Ca3Mg2Zn2 (C2/m) was studied in r²SCAN, where its real part of the dielectric function at 633 nm equals -14 and its absorptive part ε2 of the complex permittivity for 633 nm light equals 7.1.
Within r²SCAN, FHoSe (Pnma) is found to have a NN Ho–F separation of 2.25 Å and a NN Ho–Se separation of 2.81 Å.
Within r²SCAN, ZrP5 (P21/m) is found to have a zirconium 4d density of states at the Fermi energy per eV per zirconium atom of 0.81 and a phosphorus 3p density of states at the Fermi energy per eV per phosphorus atom of 0.082.
MnTaO4 (P2/c) was studied in r2SCAN+U, where its cell volume per atom equals 11 Å^3/atom.